{"compound": "splitting of surface-bound Ru(CH₃CH(CH₂)CH₃)Cl(CO)₃ into RuCl(CO)₃ and CH₃CH(CH₂)CH₃ adsorbates on the aluminum/ruthenium-terminated (110) face of RuAl", "method": "optB88-vdW//rev-vdW-DF2", "remark": "the same calculation in rev-vdW-DF2 missed its lab check; a ligand is bound by another atom than usual; only an estimate, as no saddle converged", "Ea from the adsorbed reactant [eV]": 1.75}
{"compound": "silicon vacancy close to the interface between a SiO₂ overlayer and 4H-SiC(11-20)", "system": "in 4H-SiC, 6.8 Å from interface 1, site coordinated by 4 C", "method": "TASK", "remark": "one site in one model; the defect moves or rebonds away from this site; the same calculation in HSE06 missed its lab check", "thermodynamic transition level ε(+2/+1) relative to the 4H-SiC valence band maximum [eV]": 0.96, "thermodynamic transition level ε(+1/0) relative to the 4H-SiC valence band maximum [eV]": 1.97, "thermodynamic transition level ε(0/-1) relative to the 4H-SiC valence band maximum [eV]": 0.83}
{"compound": "baddeleyite-type HfO₂", "system": "point defect Ir_Hf, charge -2, spin 1/2, about C1 symmetry, nucleus: O with 1 Ir at 1.93 Å and 2 Hf at 2.01 to 2.12 Å, 1.93 Å from the atom with the most spin", "method": "HSE06", "remark": "this charge is never the stable one", "p-orbital spin population in the atom's PAW sphere [electrons]": 0.061}
{"compound": "bare Ru(0001)", "system": "band of the umbrella of CH3 bonded to Al (one mode per cell) at the reacting site after the step AlMe2(OiPr) → AlMe(OiPr)* + Me*, 1.0 nm² cell", "method": "r²SCAN+rVV10", "remark": "not checked against measurements; the product may have lower forms", "per-cell infrared absorption intensity for light polarized normal to the surface [km/mol]": 5.2}
{"compound": "β-Ga2O3", "space_group": "C2/m", "system": "Al on Ga's site next to Fe on Ga's site, charge +1, spin 2, on the Ga site with 6 O at a mean 2.00 Å and the Ga site with 6 O at a mean 2.00 Å, about C1 symmetry, nucleus: Fe with 6 O at 1.86 to 2.18 Å, part of the defect and with the most spin", "method": "DD-PBE0 on HSE06 geometries", "remark": "transition-metal guests' couplings missed their lab check; the ground state is unsure; the orbital term is left out, and may be large", "isotropic ⁵⁷Fe hyperfine coupling constant A_iso [MHz]": -16.8, "anisotropic ⁵⁷Fe hyperfine coupling constant b (A∥ = a + 2b) [MHz]": 3.39}
{"compound": "SiI2N(C(CH3)(NCH(CH3)2))(CH(CH3)2) adsorbed on Ni/Si-terminated NiSi(010) (axes b < a < c)", "method": "rev-vdW-DF2", "remark": "this method missed its lab check; some starts fell apart, so it may be short-lived", "ΔEf (references: CH₄(g), NH₃(g), SiH₄(g), HI(g), H₂(g)) [eV]": 2.44}
{"compound": "AlGa₃P₄", "space_group": "P-43m, no. 215", "system": "point defect Ruᵢ, chemically ordered alloy", "method": "G0W0@r²SCAN + r²SCAN relaxation energies", "remark": "a lower state may be missing; less sure for a partly filled d or f shell; a charge may not be stable; not converged with the cell's size; not checked against measurements", "double acceptor level (−1/−2) above Ev [eV]": 2.16}
{"compound": "α-quartz SiO₂(10-10) bearing 7.6 vicinal Si-OH per nm²", "system": "surface Si atom (bonded to 3 O, and to O of the adsorbate; 1.4 Å below the adsorbate-free surface's top heavy atom) beside reacted atomic O (turned into HO2 (with OH from the slab, on Si)), areal coverage of 0.76 per square nanometer", "method": "r²SCAN on r²SCAN+rVV10 geometries", "remark": "other products may be lower", "net Bader charge of the silicon atom in the ground state [e]": 3.22, "q_Bader(Si) with the core hole (hole charge included) [e]": 3.47}
{"compound": "(V_N + F) complex near the h-BN/monolayer-MoS₂ interface", "system": "1.8 Å into the h-BN from interface 1", "method": "r²SCAN+rVV10", "remark": "one site in one model; includes a wider rearrangement of the stack; its depth differs with its charge; the same calculation in HSE06 missed its lab check", "E(+2/0) − Ev, 1L-MoS₂ [eV]": 0.99}
{"compound": "monoclinic ZrO₂", "system": "point defect Ti_Zr, N↑ − N↓ equivalent to 2 μB at q = +2 and 1 μB at q = +1", "method": "DD-r²SCAN", "remark": "the same atoms are lower as another defect; the host also self-traps holes; such values missed their lab check", "vertical optical ionization energy, hole to the valence band, initial charge state +2 [eV]": 2.00}
{"compound": "intact H₂ molecule in the interstitial space of amorphous In–Ga–Zn oxide (In/Ga/Zn = 5/1/3)", "system": "void-adjacent site average", "method": "DD-PBE0 + transition-state theory with r²SCAN prefactors", "remark": "a learned potential made the glass; not checked against measurements", "log10 of the lowest-barrier hop rate per second for H₂ migration, charge 0, at 100 °C": -2.4, "log10 of the lowest-barrier hop rate per second for H₂ migration, charge 0, at 250 °C": 1.8, "log10 of the lowest-barrier hop rate per second for H₂ migration, charge 0, at 400 °C": 4.1}
{"compound": "corundum (Al₂O₃)", "system": "Zn_Al–C_Al complex, charge +2, spin 1, about C1 symmetry, nucleus: O with 4 Al at 1.86 to 2.03 Å, 2.54 Å from the atom with the most spin", "method": "HSE06", "¹⁷O A-tensor eigenvalue of smallest magnitude [MHz]": 1.03, "intermediate-magnitude principal value of the ¹⁷O hyperfine tensor [MHz]": 1.05, "¹⁷O HFC principal value Aii (greatest in magnitude) [MHz]": -20.3, "core correction A1c to the ¹⁷O Fermi-contact hyperfine coupling [MHz]": 5.80}